compound	symmetry	case	functional	remark	result
YTlSe2 (yttrium thallium selenide)	R-3m	lattice fixed to that of ScTlSe2	PET-OMat-S (machine-learned potential)	-	shear modulus (Hill average) 29.66 GPa; Young's modulus (Hill average) 76.04 GPa; elastic constant C11 97.17 GPa; elastic constant C12 31.98 GPa; elastic constant C13 41.11 GPa; elastic constant C33 101.4 GPa
BaCaMg4P4 (barium calcium magnesium phosphide)	Cmmm	-	PET-OMAD-S (machine-learned potential)	without LO-TO splitting	top optical phonon 388 cm-1
VIn2AlO6 (vanadium indium aluminum oxide)	R3	-	LAK	-	largest spin moment on one atom 1.851 μB
VFe3 intermetallic	Pm-3m	-	r²SCAN	doubtful	largest spin moment on one atom 2.424 μB
Ga3Al5PAs7	R3m	-	MACE-MPA-0 (machine-learned potential)	-	elastic constant C44 31.49 GPa; Poisson's ratio (Hill average) 0.302; Vickers hardness (empirical estimate) 5.471 GPa; longitudinal speed of sound in a polycrystal 5.621 km/s; transverse speed of sound in a polycrystal 2.995 km/s; elastic Debye temperature 349.7 K
Ca3GeO5	P-43m	-	SevenNet-l3i5+D3(BJ) (machine-learned potential)	-	volume 14 Å³/atom
SrIrRhO6	P-31m	-	optB88-vdW	-	calculated band gap 0.0 eV
Mg4CuS5 (magnesium copper sulfide)	Immm	-	PBEsol	-	energy of formation -1.2 eV/atom
CaAgSb	P-6m2	-	PBEsol	-	lowest optical phonon at the zone centre (negative if imaginary) -46.77 cm⁻¹
Cd2HgTe3 (cadmium mercury telluride)	P3m1	-	PBEsol	-	elastic constant C44 11.80 GPa; Poisson's ratio (Hill average) 0.352; longitudinal speed of sound in a polycrystal 3.026 km/s; transverse speed of sound in a polycrystal 1.444 km/s; elastic Debye temperature 148.8 K
Y2PdMn3Sn4	P-4m2	-	HSE06	-	energy of formation -0.4 eV/atom
Tl2AgRhCl6	Fm-3m	-	OFR2	-	energy of formation -0.9 eV/atom